transition-state theory on ωB97M-V//r²SCAN+rVV10 gives the reaction Ge-H* + Ru(tmm)(CO)3 → Ge-Ru(CO)3(tmm·H)* (Ru(tmm)(CO)3 = tricarbonyl(trimethylenemethane)ruthenium) at a full inhibitor layer of (dimethylamino)trimethylsilane (bound by SiMe3(NMe2) + H* → SiC3H9* + C2H7N; 3.3 per nm²) on Si0.5Ge0.5(100), with OH on each dimer's Si and H on its Ge, on alternate sides of the row (1.22 nm² cell, gas at 10 Pa) (remark: not checked against measurements; a structure isn't fully relaxed; from a constrained structure, not a true saddle; one random arrangement of the alloy; with estimated vibrations) an Arrhenius activation energy referenced to the adsorbed state at 250 °C of 4.51 eV, a log10 of the forward rate constant from the adsorbed state (s⁻¹) at 250 °C of -30.6 and a log10 of the reaction probability per impingement at T = 250 °C of -44.2.
optB88-vdW//r²SCAN+rVV10 gives the reaction Ru(EtCp)2 → C14H17Ru* + H* (by C-H scission; Ru(EtCp)2 = bis(ethylcyclopentadienyl)ruthenium) at a full inhibitor layer of (dimethylamino)trimethylsilane (bound by SiMe3(NMe2) → SiC5H14N* + ½ H2; 2.2 per nm²), less one molecule per cell, on bare Ru(10-10) (0.92 nm² cell) (remark: not checked against measurements; its electronic state is in doubt; r2SCAN+rVV10's magnetism here may be an artefact) a transition-state energy relative to the separated reactants of -0.59 eV, a ΔETS = ETS(with inhibitor) − ETS(without inhibitor), best site on each surface of 2.56 eV and a ΔE_rxn (separated reactants → adsorbed products) of -1.49 eV.
r²SCAN+rVV10 predicts that the reaction C8H18O3P* + H2 → OctPO3H2 + H* at a full inhibitor layer of octylphosphonic acid (bound by OctPO3H2 → PC8H18O3* + ½ H2; 5.4 per nm²) on clean (111) facet of Cu (1.48 nm² of surface per supercell) (remark: this method missed its lab check on layers' densities and losses; a higher saddle may lie on the way) has a transition-state energy relative to the separated reactants of 0.91 eV and a largest on-path barrier, referenced to a local minimum along the path of 0.67 eV.
optB88-vdW//r²SCAN+rVV10 predicts that triisobutylaluminium adsorbed on a full inhibitor layer of butanethiol (bound by BuSH → C4H9S* + ½ H2; 5.9 per nm²), less one molecule per cell, on clean (110) facet of Mo (1.54 nm² of surface per supercell) (remark: not checked against measurements) has a molecular adsorption energy, E(surface + molecule) − E(surface) − E(molecule) of -0.99 eV.
transition-state theory on ωB97M-V//r²SCAN+rVV10 predicts that the reaction [C4H10O3P]H* + Hf(NMe2)4 → [C4H10O3P]Hf(NMe2)3* + HNMe2 (Hf(NMe2)4 = tetrakis(dimethylamido)hafnium) at a full inhibitor layer of butylphosphonic acid (bound by BuPO3H2 + OH* → PC4H10O3* + H2O; 4.5 per nm²), less one molecule per cell, on hydroxylated m-ZrO2(-111) with 4.5 × 10¹⁴ bridging OH/cm² (A = 1.33 nm², P = 10 Pa) (remark: not checked against measurements; a chelated product may be lower; the reference layer relaxed to a lower form; the top may be a constrained point on the way into the layer; with estimated vibrations) has a log10 of the site-normalised net rate (s⁻¹) at 150 °C, parallel reactions not considered of 4.0, a log10 of the site-normalised net rate (s⁻¹) at 250 °C, parallel reactions not considered of 2.9 and a log10 of the site-normalised net rate (s⁻¹) at 350 °C, parallel reactions not considered of 1.8.
transition-state theory on rev-vdW-DF2//r²SCAN+rVV10 predicts that the reaction [C4H9S]* + CoCp2 → C5H5* + [C4H9S]Co(C5H5) (CoCp2 = bis(cyclopentadienyl)cobalt) at a full inhibitor layer of butanethiol (bound by BuSH → C4H9S* + ½ H2; 6.1 per nm²) on clean (0001) facet of Co (A = 1.47 nm², P = 10 Pa) (remark: not checked against measurements; a structure isn't fully relaxed; an inhibitor lifts off the surface, over an unknown barrier; from a constrained structure, not a true saddle; with estimated vibrations) has a log10 of the reaction probability per impingement at T = 250 °C of -48.5.
transition-state theory on r²SCAN+rVV10 predicts that the reaction HfCl4 → HfCl3* + Cl* at a full inhibitor layer of butanethiol (bound by BuSH → C4H9S* + ½ H2; 6.5 per nm²) on bare NiAl(110) (0.92 nm² cell, gas at 10 Pa) (remark: not checked against measurements; an inhibitor lifts off the surface, over an unknown barrier; from a constrained structure, not a true saddle; includes a rearrangement of the surface; its electronic state is in doubt; the final products' energy is unknown; the inhibitors move aside, over an unknown barrier; with estimated vibrations) has a log10 of the site-normalised net rate (s⁻¹) at 150 °C, parallel reactions not considered of -34.1, a log10 of the site-normalised net rate (s⁻¹) at 250 °C, parallel reactions not considered of -27.6 and a log10 of the site-normalised net rate (s⁻¹) at 350 °C, parallel reactions not considered of -23.2.
rev-vdW-DF2//r²SCAN+rVV10 gives the reaction HfCp(OMe)3 → Hf(C5H5)(OMe)2* + OMe* (HfCp(OMe)3 = (cyclopentadienyl)trimethoxohafnium) on disordered RuO2 on Ru(0001) with an OH density of 3.8 nm⁻² (ruthenium native-oxide model) (1.57 nm² of surface per supercell) (remark: not checked against measurements; its electronic state is in doubt; one patch of a glass that a learned potential made) an annealed-surface reaction energy, separated reactants to adsorbed products of -0.96 eV.
transition-state theory on ωB97M-V//r²SCAN+rVV10 predicts that GaCl3 adsorbed on a full inhibitor layer of (dimethylamino)trimethylsilane (bound by SiMe3(NMe2) + H* → SiC3H9* + C2H7N; 2.5 per nm²) on amorphous HfO2 with 6.7 OH per nm² (1.19 nm² cell) (remark: not checked against measurements; one patch of a glass that a learned potential made; with estimated vibrations) has an Arrhenius Ea for molecular desorption at 250 °C of 2.03 eV, a log10(k_des/s⁻¹) for molecular desorption at 150 °C of -6.0, a log10(k_des/s⁻¹) for molecular desorption at 250 °C of -1.4 and a log10(k_des/s⁻¹) for molecular desorption at 350 °C of 1.8.
transition-state theory on rev-vdW-DF2//r²SCAN+rVV10 gives bis(ethylcyclopentadienyl)ruthenium adsorbed on a full inhibitor layer of phenylphosphonic acid (bound by PhPO3H2 + OH* → PC6H6O3* + H2O; 3.4 per nm²) on amorphous SiO2 with 4.1 OH per nm² (1.45 nm² cell, gas at 10 Pa) (remark: not checked against measurements; one patch of a glass that a learned potential made; the slab has a lower form; with estimated vibrations) a log10(equilibrium coverage) of the molecularly adsorbed species at 250 °C, as a fraction of sites and with reactions neglected of -9.3.
transition-state theory on r²SCAN+rVV10 gives tricarbonyl(cycloheptatriene)molybdenum adsorbed on a full inhibitor layer of pyridine (bound by pyridine → C5H4N* + ½ H2; 4.5 per nm²) on pristine (100) surface of TiN (1.78 nm² of surface per supercell) (remark: not checked against measurements; its electronic state is in doubt; with estimated vibrations) a log10(k_des/s⁻¹) for molecular desorption at 150 °C of 12.0.
optB88-vdW//r²SCAN+rVV10 gives the reaction Ru(EtCp)2 → C14H17Ru* + H* (by C-H scission; Ru(EtCp)2 = bis(ethylcyclopentadienyl)ruthenium) at a full inhibitor layer of (dimethylamino)trimethylsilane (bound by SiMe3(NMe2) + H* → SiC3H9* + C2H7N; 2.7 per nm²), less one molecule per cell, on amorphous MoO3, OH coverage 4.1 nm⁻² (native MoOx model) (1.46 nm² of surface per supercell) (remark: not checked against measurements; a surface atom is drawn up, over an unknown barrier; one patch of a glass that a learned potential made) a ΔE_rxn (separated reactants → adsorbed products) of -0.33 eV.
optB88-vdW//r²SCAN+rVV10 gives dimethylbis(methylcyclopentadienyl)hafnium adsorbed on a full inhibitor layer of aniline (bound by aniline → C6H6N* + ½ H2; 2.7 per nm²) on clean (110) facet of W (1.48 nm² of surface per supercell) (remark: not checked against measurements) a molecular adsorption energy, E(surface + molecule) − E(surface) − E(molecule) of -1.03 eV.
ωB97M-V//r²SCAN+rVV10 predicts that the reaction Ru(CO)3(tmm·H)* + H2 → Ru(CO)2(tmm·H)(H2)* + CO on Si(100)-(2×1), with one H on each dimer atom, carrying the product of Si-H* + Ru(tmm)(CO)3 → Si-Ru(CO)3(tmm·H)* (1.18 nm² cell) (remark: not checked against measurements; the precursor's own reaction is doubtful) has an overall reaction energy, separated reactants to separated products of 0.85 eV.
transition-state theory on rev-vdW-DF2//r²SCAN+rVV10 predicts that the reaction O-[C6H11]* + MoCl5 → O-MoCl4* + [C6H11]Cl at a full inhibitor layer of 3-hexyne (bound by hexyne + H* → C6H11*; 2.7 per nm²), less one molecule per cell, on a-WO3 surface (4.1 OH nm⁻²) representing the native oxide of tungsten (A = 1.46 nm², P = 10 Pa) (remark: not checked against measurements; a higher saddle may lie on the way; from a constrained structure, not a true saddle; may be too low, as electrons probably enter the slab's coarsely sampled conduction band; one patch of a glass that a learned potential made; other bonds change too; with estimated vibrations) has a log10 of the site-normalised net rate (s⁻¹) at 250 °C, parallel reactions not considered of -24.8, a log10 of the site-normalised net rate (s⁻¹) at 400 °C, parallel reactions not considered of -19.5 and a log10 of the site-normalised net rate (s⁻¹) at 550 °C, parallel reactions not considered of -16.2.
transition-state theory on HSE06-D3(BJ)//r²SCAN+rVV10 gives MoO2Cl2 adsorbed on a full inhibitor layer of butylphosphonic acid (bound by BuPO3H2 → PC4H10O3* + H*; 2.8 per nm²) on model of the native oxide film on cobalt, wurtzite CoO(0001) with bridging OH at a surface density of 5.7 nm⁻² (1.40 nm² of surface per supercell) (remark: not checked against measurements; with estimated vibrations) an Arrhenius Ea for molecular desorption at 400 °C of 1.29 eV, a log10(k_des/s⁻¹) for molecular desorption at 250 °C of 6.5, a log10(k_des/s⁻¹) for molecular desorption at 400 °C of 9.3 and a log10(k_des/s⁻¹) for molecular desorption at 550 °C of 11.1.